{"compound": "orthorhombic PbCsBr3", "space_group": "Pnma", "system": "+1.6% axial strain along [010] at fixed cross-section", "method": "DFT-PBEsol", "strain energy [meV per atom]": 0.802, "uniaxial stress σ (positive in tension) [GPa]": 0.434}
{"compound": "Sr2CdSb2", "space_group": "Cmc21", "system": "+1% uniaxial strain along [001]", "method": "DFT-r2SCAN", "strain energy [meV per atom]": 0.283, "uniaxial stress σ (positive in tension) [GPa]": 0.270}
{"compound": "AlInS3", "space_group": "R3c", "system": "-4.5% [0001] uniaxial strain", "method": "PET-OMat-S (machine-learned potential)", "strain energy [meV per atom]": 12.72, "uniaxial stress σ (positive in tension) [GPa]": -4.503}
{"compound": "YAl2", "space_group": "P6/mmm", "system": "+2% biaxial strain in the (0001) plane", "method": "DFT-HSE06", "remark": "doubtful", "strain energy [meV per atom]": 9.866}
{"compound": "ZrPd3Au2", "space_group": "Cmmm", "system": "-1% biaxial strain in the (001) plane", "method": "EAM (force field)", "strain energy [meV per atom]": 0.570, "mean in-plane stress (negative in compression) [GPa]": -0.548}
{"compound": "Ge2N2O", "space_group": "Imm2", "system": "biaxial ε_∥ = +0.8%, (001) plane", "method": "DFT-r2SCAN", "strain energy [meV per atom]": 1.051, "mean in-plane stress (negative in compression) [GPa]": 1.812}
{"compound": "KTlPb2Cl6", "space_group": "R3", "system": "+3% biaxial strain in the (10-10) plane", "method": "DFT-r2SCAN", "strain energy [meV per atom]": 3.317, "mean in-plane stress (negative in compression) [GPa]": 0.548}
{"compound": "SrCu2O3", "space_group": "Pmmn", "system": "-1.5% uniaxial strain along [001]", "method": "MACE-MPA-0 (machine-learned potential)", "strain energy [meV per atom]": 0.910, "uniaxial stress σ (positive in tension) [GPa]": -1.427}
{"compound": "ZnCu2SiS4", "space_group": "Pmn21", "system": "biaxial ε_∥ = -0.75%, (001) plane", "method": "DFT-r2SCAN", "strain energy [meV per atom]": 1.099, "mean in-plane stress (negative in compression) [GPa]": -1.322}
{"compound": "anatase (TiO2)", "system": "+1.5% [110] uniaxial strain", "method": "DFT-r2SCAN", "strain energy [meV per atom]": 1.338, "uniaxial stress σ (positive in tension) [GPa]": 2.725}
{"compound": "SnZnAg2S4", "space_group": "I-42m", "system": "biaxial ε_∥ = +1%, (110) plane", "method": "DFT (LDA)", "strain energy [meV per atom]": 1.368, "mean in-plane stress (negative in compression) [GPa]": 1.109}
{"compound": "HfSrO3", "space_group": "R-3", "system": "biaxial ε_∥ = +1%, (0001) plane", "method": "PET-OMAD-S (machine-learned potential)", "strain energy [meV per atom]": 2.636, "mean in-plane stress (negative in compression) [GPa]": 2.874}
{"compound": "Sn2CuAu2Co", "space_group": "Immm", "system": "+1.5% [100] uniaxial strain", "method": "PET-OMat-S (machine-learned potential)", "remark": "not the ground state", "strain energy [meV per atom]": 0.756, "uniaxial stress σ (positive in tension) [GPa]": 0.881}
{"compound": "zincblende SiGe", "system": "+1.5% [110] uniaxial strain", "method": "DFT-r2SCAN", "strain energy [meV per atom]": 2.233, "uniaxial stress σ (positive in tension) [GPa]": 2.318}
{"compound": "Pt3Ir6ZrHf2", "space_group": "C2/m", "system": "under biaxial strain of +1.5% in the (001) plane, other dimensions fixed", "method": "PET-OMat-S (machine-learned potential)", "strain energy [meV per atom]": 13.20, "mean in-plane stress (negative in compression) [GPa]": 8.593}
{"compound": "zinc-blende CdS", "space_group": "F-43m", "system": "+0.8% uniaxial strain along [111]", "method": "PET-OMat-S (machine-learned potential)", "strain energy [meV per atom]": 0.369, "uniaxial stress σ (positive in tension) [GPa]": 0.555}
{"compound": "LuNaS2", "space_group": "R-3m", "system": "biaxial ε_∥ = +1.5%, (0001) plane", "method": "AM05", "strain energy [meV per atom]": 3.577, "mean in-plane stress (negative in compression) [GPa]": 1.786}
{"compound": "MgHg3SeTe3", "space_group": "R3m", "system": "+1.6% biaxial strain in the (0001) plane, other dimensions held", "method": "DFT-r2SCAN", "strain energy [meV per atom]": 4.982, "mean in-plane stress (negative in compression) [GPa]": 1.433}
{"compound": "paraelectric Al2BaO4", "system": "+0.75% [1-100] uniaxial strain", "method": "DFT-PBEsol", "strain energy [meV per atom]": 0.273, "uniaxial stress σ (positive in tension) [GPa]": 0.789}
{"compound": "ZnBeS2", "space_group": "P-4m2", "system": "biaxial ε_∥ = +1.5%, (001) plane", "method": "WC", "strain energy [meV per atom]": 2.653, "mean in-plane stress (negative in compression) [GPa]": 1.768}
{"compound": "Au2Nb3", "space_group": "I4/mmm", "system": "+1.5% [100] uniaxial strain", "method": "PET-OMat-S (machine-learned potential)", "strain energy [meV per atom]": 1.466, "uniaxial stress σ (positive in tension) [GPa]": 1.730}
{"compound": "Pb3O4", "space_group": "Pbam", "system": "+4.5% [010] uniaxial strain", "method": "DFT-r2SCAN", "strain energy [meV per atom]": 8.594, "uniaxial stress σ (positive in tension) [GPa]": 3.398}
{"compound": "GeBi2SeTe3", "space_group": "R3m", "system": "biaxial ε_∥ = +3.6%, (11-20) plane", "method": "GFN1-xTB (tight binding)", "strain energy [meV per atom]": 17.51, "mean in-plane stress (negative in compression) [GPa]": 2.611}
{"compound": "TiHfS4", "space_group": "P-3m1", "system": "biaxial ε_∥ = +1.2%, (0001) plane", "method": "r2SCAN+rVV10", "strain energy [meV per atom]": 3.070, "mean in-plane stress (negative in compression) [GPa]": 2.075}